Calculated properties

Task: estimate the PET-OMAD-S (machine-learned potential) result for ordered Cd0.5Mg0.5S0.25Se0.75 (P3m1).
Answer: single-crystal elastic constant C44 12.02 GPa, Poisson's ratio ν_H in the Hill approximation 0.377, v_L (polycrystal) 4.005 km s⁻¹, transverse sound velocity v_t of the polycrystalline aggregate 1.781 km s⁻¹ and elastic Debye temperature θ_D 201.3 K

Task: estimate the r2SCAN meta-GGA result for CuRu4 (Immm) (-1.2% biaxial strain in the (001) plane).
Answer: average volume per atom 13 A^3/atom